Calculated properties

crystal & symmetry & system & method & longitudinal (P-wave) modulus fed into AMSET [GPa] \\
\hline
rutile GeO₂ & P4₂/mnm, no. 136 & temperature: 300, bands: hse06, carriers: electrons, doping: 19 & strained cells' stresses (r²SCAN) & 450 \\
Ir1 S3 Sb1 & Pnma, no. 62 & temperature: 600, bands: hse06, carriers: electrons, doping: 19 & strained cells' stresses (r²SCAN) & 107 \\
delafossite AgGaO₂ & R3̄m, no. 166 & temperature: 300, carriers: electrons, doping: 19 & r²SCAN & 226 \\
La1 Nb3 S6 & P6₃22, no. 182 & temperature: 900, carriers: holes, doping: 19 & strained cells' stresses (r²SCAN+rVV10) & 155 \\